DFT results

Formula	Space group	Theory	Result
AcSbO4	P21/c	r2SCAN meta-GGA	nearest neighbours (Sb–O) 1.93 Å; nearest neighbours (Ac–O) 2.48 Å
Pd2As2O7	C2/m	r2SCAN meta-GGA	volume 14.2 Å³/atom